At the DFT (r2SCAN) level, an O atom (of a hydroxyl; neighbours Ga at 1.91 Å (which has 5 O), In at 2.18 Å (5 O); H at 0.973 Å; 0.97 Å from the defect) at interstitial H (charge -1; as a hydroxyl; nearest metals Ga at 2.4 Å, In at 2.8 Å, In at 2.8 Å, Ga at 2.9 Å and Zn at 2.9 Å) in low-density non-crystalline InGaZnO4 (mass density 5.53 g/cm³) (remark: not checked against measurements; a learned potential made the glass; it may ionize in a larger cell; metals trap two of the electrons, and in HSE06 such forms are almost never as stable as charge +1; includes a lasting rearrangement of the glass; without the cell's charged background, about 0.2 eV higher per unit of positive charge; with the core hole its sign may differ) shows an initial-state O 1s binding-energy shift (relative to its element's mean in the defect-free film) of 0.18 eV and an initial-state O 1s binding-energy shift (relative to the same atom without the defect) of 0.25 eV.